{"compound": "monoclinic HfO₂", "space_group": "P2₁/c, monoclinic", "system": "W_Hf-V_Hf complex, q = -3, S = 1/2, approximately C1 symmetry", "method": "PBEsol on HSE06 geometries", "net spin on all the Hf atoms [electrons]": 0.08, "net spin on all the O atoms [electrons]": 0.27, "net spin on all the W atoms [electrons]": 0.65}
{"compound": "HfSiO4", "space_group": "I41/amd", "system": "Sc on Hf's site, charge 0, spin 1/2, about C1 symmetry", "method": "HSE06 hybrid DFT", "remark": "a lower, rearranged state exists", "net spin on all the Hf atoms [electrons]": -0.01, "net spin on all the O atoms [electrons]": 1.03, "net spin on all the Sc atoms [electrons]": 0.00, "net spin on all the Si atoms [electrons]": -0.01}